Simulation summary

transition-state theory on optB88-vdW//r2SCAN+rVV10 run on amorphous SiO2 with 4.1 OH/nm², RuO4 adsorbed on a full inhibitor layer of 1,2,4-triazole (bound by triazole + OH* → C2H2N3* + H2O; 3.4 per nm²), lateral cell area 1.45 nm², under 10 Pa of gas (remark: not checked against measurements; one patch of a glass that a learned potential made; the slab has a lower form; with estimated vibrations) finished: log₁₀ of the equilibrium fractional surface coverage of the undissociated molecule at 250 °C, reactions excluded = -7.1